Calculated properties

DFT-PBE predicts that a neutral Se-site vacancy (VSe) in a sheet of ZrSnS<sub>2</sub>Se<sub>2</sub> (36 atoms per supercell, pure elements as reference) has a defect formation enthalpy ΔH<sub>f</sub> of 0.4 eV. r2SCAN+rVV10 predicts that Fe at the Mo position (FeMo) in molybdenite (MoS<sub>2</sub>) [P6<sub>3</sub>/mmc, hexagonal] (1-in-8 doping, with +0.75% equibiaxial strain parallel to (0001)) has a total magnetic moment per cell of 2 μ_B and a maximum atom-resolved spin moment of 2.341 μ_B.